Simulation summary

Sr₂PtGaGe₂ (P6̄m2); r2SCAN+rVV10; density: 6.64 g/cm³; atomisation energy per atom: 4.31 eV/atom; density of states at the Fermi level: 0.266 per eV per atom
UTeO₅ (Ama2); r2SCAN+rVV10; density: 6.25 g/cm³; atomisation energy per atom: 5.57 eV/atom; vs measured: UTeO5 (schmitterite, Pbcm): density 6.916 g/cm³ (X-ray density from cell)
Li₂HgSnSe₄ (I4̄2m); r2SCAN+rVV10; density: 5.23 g/cm³; energy above the convex hull of competing phases: -12 meV atom⁻¹; atomisation energy per atom: 3.07 eV/atom; vs measured: Li2HgSnSe4 (Pmn21): density 5.219 g/cm³ (single crystal, calculated from X-ray cell)
BaCeRh2P2 (P-3m1); PBE; density: 7.05 g/cm³; energy above the convex hull of competing phases: 68 meV atom⁻¹; atomisation energy per atom: 5.19 eV/atom; density of states at the Fermi level: 0.59 per eV per atom